a search for surface states (r2SCAN+rVV10) predicts that monoclinic Zn2Be4SeS5 [Cm] (remark: may differ on a face or cut of like energy) has a theoretical part of the gap that surface states fill of 0.24 eV, a theoretical reach of filled surface states into the gap of 0.00 eV and a theoretical reach of empty surface states into the gap of 0.24 eV.

a search for surface states (r2SCAN) gives orthorhombic AgAl3AsPS2 [Pmc21] a theoretical part of the gap that surface states fill of 0.04 eV, a theoretical reach of filled surface states into the gap of 0.04 eV and a theoretical reach of empty surface states into the gap of 0.00 eV.

a search for surface states (r2SCAN) gives triclinic CuBe4Te3SeI [P1] a theoretical part of the gap that surface states fill of 0.40 eV, a theoretical reach of filled surface states into the gap of 0.00 eV and a theoretical reach of empty surface states into the gap of 0.40 eV.

a search for surface states (r2SCAN) gives chalcopyrite magnesium germanium arsenide (remark: may differ on a face or cut of like energy) a theoretical part of the gap that surface states fill of 0.33 eV, a theoretical reach of filled surface states into the gap of 0.00 eV and a theoretical reach of empty surface states into the gap of 0.33 eV.

a search for surface states (r2SCAN) predicts that 3C-SiC [F-43m] has a theoretical part of the gap that surface states fill of 1.10 eV, a theoretical reach of filled surface states into the gap of 0.54 eV and a theoretical reach of empty surface states into the gap of 0.57 eV.

a search for surface states (r2SCAN) gives rhombohedral Ir2Si3S3 [R-3] (remark: may differ on a face or cut of like energy) a theoretical part of the gap that surface states fill of 0.50 eV, a theoretical reach of filled surface states into the gap of 0.00 eV and a theoretical reach of empty surface states into the gap of 0.50 eV.

a search for surface states (r2SCAN+rVV10) gives tetragonal AgMgBeAlTe4 [I-4] (face: (1 0 2)) a theoretical part of the gap that surface states fill of 0.56 eV, a theoretical reach of filled surface states into the gap of 0.09 eV and a theoretical reach of empty surface states into the gap of 0.48 eV.

a search for surface states (r2SCAN) gives orthorhombic BeGeN2 [Pna21] (remark: may differ on a face or cut of like energy) a theoretical part of the gap that surface states fill of 1.11 eV, a theoretical reach of filled surface states into the gap of 0.15 eV and a theoretical reach of empty surface states into the gap of 0.95 eV.